a-Si3N4 with 4.3 NH2/nm² and 4.3 NH/nm², reaction N-H* + MoO2Cl2 → N-MoO2Cl* + HCl at a full inhibitor layer of benzotriazole (bound by benzotriazole + NH2* → C6H4N3* + NH3; 3.4 per nm²), less one molecule per cell,, in-plane cell area 1.16 nm², pressure of the gas 10 Pa by transition-state theory on r²SCAN+rVV10 (remark: not checked against measurements; its edge-sharing tetrahedra may be unusually reactive; one patch of a glass that a learned potential made; the slab has a lower form; with estimated vibrations) -> log10(A / s⁻¹) for the reaction from the adsorbed state at 400 °C 13.2, decadic logarithm of the rate coefficient in s⁻¹ for reaction out of the adsorbed state at 400 °C 1.1
gaseous TaF5(thf), name: pentafluoro(tetrahydrofuran)tantalum by ωB97M-V//ωB97X-D3(BJ) -> O(2p) character of the hole left by vertical ionisation 58 %, H(1s) character of the hole left by vertical ionisation 22 %, C(2p) character of the hole left by vertical ionisation 15 %, rms radius of the hole orbital for vertical ionization 1.6 Å
aqueous cleavage of the Si-O bond of Si(OSiH3)2F-OSiH3 (a cluster model of SiO2) by water (helped by NH4⁺), 3 additional explicit H₂O, etchant at 1 mol L⁻¹, associative reaction path by LC-ωPBE-D3(BJ)/SMD//B3LYP-D4 (remark: this method missed its lab check) -> ΔG‡ at 25 °C (maximum rise in G from the reactants or any prior minimum) 63.6 kJ mol⁻¹, log₁₀(k_TST/s⁻¹) per bond (25 °C, [etchant] = 1 M) 1.7
IGZO (InGaZnO4) (P2/m), In monovacancy complexed with Sn substituting for In, Ga and Zn ordered in rows, charge -2, on the In site with 6 O at 2.15 to 2.21 Å and the In site with 6 O at 2.17 to 2.23 Å, atom: O with 1 Zn at 1.88 Å and 2 In at 2.06 Å, 2.4 Å from the defect by HSE06 ΔSCF on r²SCAN geometries (remark: such values missed their lab check) -> oxygen 1s core-electron binding energy minus its value at the same site in the defect-free lattice -1.61 eV, O 1s binding energy minus its site-averaged value in the defect-free lattice -1.85 eV
model SiOCH: methylated a-SiO2, 2.8 Si-CH3 nm⁻², 1.4 OH nm⁻², reaction O-H* + SiCl4 → O-SiCl3* + HCl, simulation cell cross-section 1.45 nm² by ωB97M-V//r²SCAN+rVV10 with a CCSD(T) cluster correction (remark: not checked against measurements; one patch of a glass that a learned potential made; the slab may have a lower form) -> reaction energy to the adsorbed products, relative to the separated reactants -0.89 eV, reaction energy between isolated reactants and isolated products -0.63 eV, desorption energy of the gaseous by-product 0.25 eV
the gas-phase reaction BHEt2 → BHEt + Et by a collision-limit estimate on CCSD(T)//PBE0-D3(BJ) (remark: not checked against measurements) -> upper bound on log10(k∞/s⁻¹) at 200 °C -26.0, upper bound on log10(k∞/s⁻¹) at 300 °C -17.9, upper bound on log10(k∞/s⁻¹) at 400 °C -12.3
a-InGaZnO (In:Ga:Zn = 2:3:1), O atom (bonded to 1 In and 2 Ga at 1.80 to 2.19 Å), quenched sample no. 1, free of defects by r²SCAN with semicore states (remark: such values missed their lab check; a learned potential made the glass) -> ¹⁷O NMR quadrupolar coupling parameter C_Q 4.38 MHz
perovskite SrTiO3 with 1 Ti replaced by Zr in a supercell of 4 formula units, (111) epilayer with 0% biaxial strain, sp. gr. P1 by r²SCAN+rVV10 (remark: not checked against measurements; for one orientation of the dopants) -> Δr_max(O) from the ideal site 0.38 Å
Ge-Ge bond oxidation by ClO⁻ in water (Ge cluster model Ge(GeH3)(OH)2-GeH3), reactants plus 3 explicit H2O, etchant conc. 1 M, multistep oxidative route by ωB97M-V/C-PCM//B3LYP-D4 (remark: this method missed its lab check; the change with temperature is unreliable; ωB97M-V's barriers for Ge and SiGe are far above those from measured etch rates) -> log₁₀(k_TST/s⁻¹) per bond (80 °C, [etchant] = 1 M) 0.5
non-crystalline Al2O3 with 7.2 surface OH groups per square nanometer, reaction [C6H6N]* + MoCp2H2 → H* + [C6H6N]MoH(C5H5)2 (MoCp2H2 = bis(cyclopentadienyl)dihydridomolybdenum) at a full inhibitor layer of aniline (bound by aniline + OH* → C6H6N* + H2O; 4.5 per nm²), less one molecule per cell,, in-plane cell area 1.11 nm², pressure of the gas 10 Pa by transition-state theory on HSE06-D3(BJ)//r²SCAN+rVV10 (remark: not checked against measurements; from a constrained structure, not a true saddle; one patch of a glass that a learned potential made; the slab has a lower form; with estimated vibrations) -> activation energy of the reaction from the adsorbed state, from the local Arrhenius slope at 250 °C 3.12 eV, decadic logarithm of the rate coefficient in s⁻¹ for reaction out of the adsorbed state at 250 °C -17.8, log10 of the fraction of impinging molecules that react at 250 °C -28.6
the gas-phase dissociation SnClBr⁺ → SnBr⁺ + Cl by ωB97M-V//ωB97X-D3(BJ) (remark: not checked against measurements) -> energy change on dissociation at 0 K 1.28 eV
Pt_5 on clean Ti-terminated TiN(111), prior to any reaction with the substrate by DFT-PBEsol (remark: the same calculation in r2SCAN+rVV10 missed its lab check; includes a change of the slab's own moment; a larger cell may hold a lower, longer shape; the slab's magnetism may be an artefact) -> energy of the heaped or upright form less the flat-lying form 2.89 eV
Cu2O(100) with 5.6×10¹⁴ cm⁻² bridging OH (copper native oxide model), reaction RuCp2 → C10H9Ru* + H* (by C-H scission; RuCp2 = bis(cyclopentadienyl)ruthenium), in-plane cell area 1.43 nm², pressure of the gas 10 Pa by transition-state theory on HSE06-D3(BJ)//r²SCAN+rVV10 (remark: r2SCAN+rVV10 missed its lab check on sticking probabilities; a higher saddle may lie on the way) -> decadic logarithm of the rate coefficient in s⁻¹ for reaction out of the adsorbed state at 250 °C -4.2
bare RuAl(110), S atom (in F3S; bonded to 3 F, and to Ru of the surface) of reacted SF6 (split into F3S (on Ru), 2 × F (on Al and Ru) and F (on Al)), coverage 1.00 per nm² by PBEsol ΔSCF on r²SCAN+rVV10 geometries (remark: not checked against measurements; other products may be lower) -> S 2p3/2 BE shift from S with 6 bonded F neighbors in SF6 vapor (WF of the adsorbate-free surface added) -7.88 eV
the reaction RuO(tmm)* → RuO* + tmm* on Ru(10-15), tmm: trimethylenemethane by rev-vdW-DF2 -> breaking Ru-C bond distance at the TS 3.16 Å, magnitude of the imaginary vibrational wavenumber at the saddle point, slab kept rigid 119 cm⁻¹, net Bader charge of the adsorbate at the transition state -1.03 e, ZPE difference between transition state and initial state -0.04 eV
TiCpCl2 adsorbed on Si-terminated C54-TiSi2(111) by rev-vdW-DF2 -> shortest Ti–Si bond length between adsorbate and surface 2.62 Å, minimum Ti-Ti bond length between adsorbate and surface 3.39 Å, shortest Cl–Ti bond length between adsorbate and surface 2.73 Å, longest titanium-carbon bond length in the adsorbate 2.38 Å, C-C bond length of the adsorbed species 1.42 Å, longest titanium-chlorine bond length in the adsorbate 2.33 Å